Simulation summary

formula  case  functional  remark  bond distance R(Ru–O) [angstrom]  Ru-Ru bond length (min) [angstrom]  max. Ru-Ru bond distance [angstrom]  surface–adsorbate Ru–O bond length [angstrom]
Ru(0001) with a quarter monolayer of atomic oxygen adsorbed at hcp hollows in a (2×2) arrangement  surface Ru atom (bonded to O and 9 Ru, and to O of the adsorbate; 1.1 Å below the adsorbate-free surface's top heavy atom) beside adsorbed atomic O, at a coverage of 0.99/nm²  r2SCAN+rVV10  a bond of the surface opens  2.01  2.60  2.85  2.03